Calculated properties

Formula, Symmetry, Functional, Result
AgCu₇, Pmmm, r2SCAN, V/N 12.2 Å³/atom
AuPt₃Sn₆, R3̄m, r2SCAN, mean Bader effective charge QB of Pt -1.22 e; mean Bader effective charge QB of Au -0.59 e; mean Bader effective charge QB of Sn 0.71 e
Y4Bi2AsSe, P2/m, r2SCAN+rVV10, "ε″ (interband, 0.5 eV) 1.6; ε″ (interband, 0.75 eV) 0.99; ε″ (interband, 1 eV) 4.0; ε″ (interband, 1.25 eV) 5.8; ε″ (interband, 1.5 eV) 7.4; ε″ (interband, 2 eV) 8.5"
Cu₂NaO₂, Pnma, r2SCAN, "bulk modulus divided by modulus of rigidity 2.03; longitudinal acoustic velocity 4.88 km/s; transverse wave speed cT 2.66 km/s; average sound velocity 2.97 km/s; Debye temperature θD 388 K; κph,min 1.1 W/(m K)"
FGe₃La₅, I4/mcm, r2SCAN, germanium 4p occupation number per atom 2.9; occupied Ge 4p band centre relative to EF -1.89 eV; fluorine 2p occupation number per atom 5.4; occupied F 2p band centre relative to EF -8.17 eV
Ag₂Cl₆HgRb₂, R3̄m, r2SCAN+rVV10, electron band mass 0.26 m_0
CaPdPtGa2, P4/nmm, r2SCAN, DOS at EF with SOC 0.51 per eV per atom
Al₅O₁₂Sc₃, Ia3̄d, r2SCAN, enthalpy of formation -3.49 eV/atom